Simulation summary

| formula | space group | system | functional | remark | bulk resistivity at room temperature [micro-ohm cm] |
|---|---|---|---|---|---|
| HfTi3N4 | No. 221 | - | DFT (r2SCAN) | - | 21.8 |
| SrCu2SiAs | No. 107 | keeping the SrPd2SiAs lattice | DFT (PBEsol) | - | 24.6 |
| LaRh2Ge2 | No. 139 | - | DFT (PBEsol) | - | 25.3 |
| W4MoC5 | No. 38 | - | DFT (r2SCAN) | - | 12.1 |
| GaAlNAs | P3m1 | at 6 GPa | DFT (PBEsol) | - | 37.2 |
| Ti2Se | No. 194 | - | DFT (PBEsol) | doubtful | 81.4 |
| Ta2V3W | R-3m | - | DFT (PBEsol) | - | 15.7 |
| Mg2HfIn | P4/mmm | - | DFT (PBEsol) | - | 14.5 |